{"compound": "cubic Na2MgH4", "space_group": "Fd-3m, No. 227", "system": "temperature: 600, bands: hse06, doping: 21", "method": "Boltzmann transport at a constant relaxation time (r2SCAN's bands fitted to HSE06's, with spin-orbit coupling)", "S (p-type, 10²¹ cm⁻³, 600 K, constant τ) [μV/K]": 229, "hole transport effective mass at 600 K and a carrier density of 10²¹ cm⁻³ [m_e]": 1.45, "hole complexity factor at 600 K and p = 10²¹ cm⁻³": 8.7, "maximum p-type power factor at 600 K (τ = 10 fs) [μW/(cm K²)]": 102.0, "doping-optimized p-type power factor along the most favorable axis at 600 K for a 10 fs scattering time [μW/(cm K²)]": 102.0, "p-type power factor anisotropy at 600 K (best-axis peak over worst-axis value at the same doping)": 1.0}
{"compound": "Mg2RuH4", "space_group": "Cmcm", "system": "temperature: 600, bands: hse06, doping: 21", "method": "Boltzmann transport at a constant relaxation time (r2SCAN's bands fitted to HSE06's, with spin-orbit coupling)", "S (p-type, 10²¹ cm⁻³, 600 K, constant τ) [μV/K]": 52, "hole transport effective mass at 600 K and a carrier density of 10²¹ cm⁻³ [m_e]": 0.80, "hole complexity factor at 600 K and p = 10²¹ cm⁻³": 1.1, "maximum p-type power factor at 600 K (τ = 10 fs) [μW/(cm K²)]": 9.7, "doping-optimized p-type power factor along the most favorable axis at 600 K for a 10 fs scattering time [μW/(cm K²)]": 19.4, "p-type power factor anisotropy at 600 K (best-axis peak over worst-axis value at the same doping)": 5.1}